HSE06 gives ScPdGa in P-6m2 an E_f of -0.95 eV per atom.

r²SCAN+rVV10 predicts that B4P2BiSb in P-4m2 (remark: doubtful: it includes the strain energy of another functional's geometry) has an E_f of 0.21 eV per atom.

LDA gives Ti2Co in I4/mcm an E_f of -0.32 eV per atom.

HSE06 gives Cd8S2Te5Se in P1 an E_f of -0.65 eV per atom.